r2SCAN molecular dynamics run on Si(100)-(2×1) surface with all dimers doubly occupied by F (one per dimer atom), one impact of a neutral 25 eV Kr atom, normal incidence, aimed 0.1 Å from the highest Si atom, on a line passing 0.59 Å from an F 1.5 Å above the top and 0.10 Å from an Si at the top, slab at 0 K (remark: not checked against measurements; one trajectory, not a mean) finished: number of the slab's original bonds that stay broken between surviving atoms after relaxing = 3, number of new bonds in the slab between the atoms that remain, after relaxing = 3
r2SCAN molecular dynamics run on rearranged form of bare β-Si3N4(0001), one impact of a neutral 50 eV Ar atom, incident at 75° from the normal, on a line that passes 0.98 Å from N at the top and 1.38 Å from Si 0.6 Å below the top, slab at 0 K (remark: not checked against measurements; one trajectory, not a mean) finished: residual broken-bond count in the slab = 0.00
r2SCAN molecular dynamics run on clean (110) surface of tungsten, one impact of a neutral 25 eV H atom, perpendicular impact, aimed 0.87 Å laterally from a surface W atom at the very top and 0.84 Å from a deeper W atom 2.1 Å beneath the top, 0 K slab (remark: not checked against measurements; a longer run might end differently; one trajectory, not a mean; leaves out the loss to the electrons, which may be larger) finished: residual broken-bond count in the slab = 0.00
r2SCAN molecular dynamics run on OH-terminated α-Al₂O₃(0001) with 15.3 bridging OH per nm², one impact of a neutral 25 eV Ar atom, incident at 0° to the surface normal, trajectory 1.44 Å from H (height 0.8 Å above the top) and 0.95 Å from a top-level O, 0 K slab (remark: not checked against measurements; a longer run might end differently; one trajectory, not a mean) finished: residual broken-bond count in the slab = 0.00
r2SCAN molecular dynamics run on bare amorphous InGaZnO4, one impact of a neutral 5 eV H atom, incident along the normal, aimed at a point 0.1 Å from the highest In atom, on a line that passes 1.69 Å from O at the top and 0.10 Å from In 1.2 Å below the top, slab at 0 K (remark: not checked against measurements; one trajectory, not a mean; a learned potential made the glass) finished: residual broken-bond count in the slab = 0.00